gas-phase reaction MeCpH → cyclo[C(CH2)CH2CHCHCH] + H, MeCpH: 1-methylcyclopentadiene / PBE0-D3(BJ) (remark: not checked against measurements) / ΔH_rxn at 298 K: 323.9 kJ mol⁻¹ / entropy of reaction at 298 K and 1 bar: 112 J/(mol K)
gas-phase ligand exchange Ir(MeCp)(cod) + AlH3 → IrH(cod) + AlH2(MeCp), cod: 1,5-cyclooctadiene / r2SCAN-D4//ωB97X-D3(BJ) (remark: not checked against measurements) / heat of reaction ΔH at 298 K: 126.5 kJ mol⁻¹
the gas-phase oxygen transfer MoOCl4 + CO → MoCl4 + CO2 / PBE0-D3(BJ)//ωB97X-D3(BJ) (remark: the same calculation in ωB97M-V missed its lab check on transition metals' reaction enthalpies) / heat of reaction ΔH at 298 K: -124.9 kJ mol⁻¹
gas-phase reaction BH2OC(CF3)(CHC(CF3)(O)) → BHOC(CF3)(CHC(CF3)(O)) + H / r2SCAN+rVV10//PBE0-D3(BJ) (remark: not checked against measurements) / ΔH_rxn at 298 K: 178.1 kJ mol⁻¹
the gas-phase reaction Hf(CH3O)(MeCp)2(CH3) → Hf(HCHO)(MeCp)2 + CH4 / ωB97M-V//PBE0-D3(BJ) (remark: not checked against measurements) / ΔH_rxn at 298 K: 105.4 kJ mol⁻¹
gas-phase reaction Sb(NEt2)3 + H2O → Sb(NEt2)2(OH) + HNEt2 / ωB97M(2)//PBE0-D3(BJ) (remark: not checked against measurements) / heat of reaction at 298 K (ΔH, negative if exothermic): -28.5 kJ mol⁻¹
the gas-phase ligand exchange AlF3 + SiH3N(CH3)2 → Al(N(CH3)2)F2 + SiH3F / CCSD(T)//ωB97X-D3(BJ) (remark: not checked against measurements) / heat of reaction ΔH at 298 K: 2.4 kJ mol⁻¹
the gas-phase reaction CH2F2 → CH2F + F / r2SCAN-D4//PBE0-D3(BJ) (remark: not checked against measurements) / ΔH_rxn at 298 K: 481.0 kJ mol⁻¹
gas-phase reaction PH2(OEt) → PH3 + MeCHO / r2SCAN-D4//PBE0-D3(BJ) (remark: not checked against measurements) / heat of reaction at 298 K (ΔH, negative if exothermic): 57.4 kJ mol⁻¹
vapor-phase ligand metathesis of InCl3 with BH3 giving InHCl2 and BH2Cl / PBE0-D3(BJ)//ωB97X-D3(BJ) (remark: not checked against measurements) / heat of reaction ΔH at 298 K: -15.4 kJ mol⁻¹
gas-phase reaction Ga(NEt2) → GaH + EtN=CHMe / ωB97M(2)//PBE0-D3(BJ) (remark: not checked against measurements) / heat of reaction at 298 K (ΔH, negative if exothermic): 158.3 kJ mol⁻¹
vapor-phase ligand metathesis of SiCl4 with SiH3N(CH3)2 giving SiCl3N(CH3)2 and SiH3Cl / PBE0-D3(BJ)//ωB97X-D3(BJ) (remark: not checked against measurements) / heat of reaction ΔH at 298 K: -31.4 kJ mol⁻¹